First-principles data

Crystal, System, Method, Remark, Result
boron occupying the germanium site at the interface of GaAs grown on (110)-oriented germanium, 1.46×10¹⁴ atoms/cm², HSE06, -, energy change on moving the impurity from bulk germanium to the interface 0.04 eV
"beryllium impurity on the gallium site at the Al(001)/GaAs(001) interface, arsenic-terminated", 1.56×10¹⁴ atoms/cm², r2SCAN, the reference site may not be converged; an idealized interface; this method failed its lab check on Si and Ge, ΔE_seg (GaAs bulk → interface) -0.40 eV